rev-vdW-DF2 run on hydroxylated (101) face of α-cristobalite SiO2 with 4.9 OH nm⁻² present as single silanols, band of the Si-O stretch of OH bonded to Si (2 modes per cell) at the reacting site after the step Hf-O-H* + InMe3 → Hf-O-InMe2* + CH4 (earlier: HfCl4 binds at O-H and loses Cl as HCl, then H2O replaces the grafted group's Cl with OH, releasing HCl (three times)), 1.6 nm² supercell (remark: the product may have lower forms) finished: mean length of the stretching bonds = 1.628 Å